Compound & Space group & Theory & Computed band gap [eV] & expt. \\
\hline
geikielite (MgTiO3) & R-3 & GW (G₀W₀@PBEsol) & 5.90 & band gap 3.7 eV (298 K) \\